According to HSE06, F on N's site with added H near the interface of SiO2 on the polar faces of GaN (SiO2/GaN interface 1, gallium-polar (0001) orientation of the GaN, 3.2 Å into the GaN) (remark: one site in one model; an unsure charge correction; its depth differs with its charge; not checked against measurements) has a binding energy of H relative to an interstitial H 4.8 Å into the GaN, E_F at the VBM of GaN (positive = bound) of 0.18 eV.